Calculated properties

According to optB88-vdW, Si_As in Cu2BaPAs (#107) (substituted fraction x = 1/5) has a density of states within about 0.4 eV of the Fermi level of 0.388 states/eV per atom.

At the LAK level, WTa3N4 (#187) shows a density of states within about 0.4 eV of the Fermi level of 0.259 states/eV per atom.

At the r²SCAN level, Se_P in PtBaP (#198) (substituted fraction x = 1/16) shows a density of states within about 0.4 eV of the Fermi level of 0.382 states/eV per atom.

According to PBE+D3(BJ), As substituting for Se in ZrSeTe (P-3m1) (1 in 8) has a density of states within about 0.4 eV of the Fermi level of 0.280 states/eV per atom.